rev-vdW-DF2 on r²SCAN+rVV10 geometries predicts that the reaction Si-O + H2S → Si-SH + H-O of one molecule with one Si-O bond in low-k organosilicate glass (SiCOH) with a 2:3 CH3:Si ratio (Si₂₇C₁₈O₄₅H₅₄ supercell) (for one 1.63 Å Si–O bond selected for low transition-state energy, attacked Si coordinated by 3 O and 1 C, leaving O by 2 Si, Si–O–Si angle 140°) (remark: not checked against measurements; the glass is a bond-switching model) has an energy of the molecule beside the bond before it reacts (relative to the free gas and the empty glass) of -0.34 eV.
GGA-PBEsol gives monoclinic La₄Si₄I₃ [C2/m, monoclinic] (structure optimized with r2SCAN, axes chosen so that a > c > b) (remark: without dispersion, so weakly bound layers or chains may lie too far apart) a mean Fermi velocity of 3.47 ×10⁵ m/s.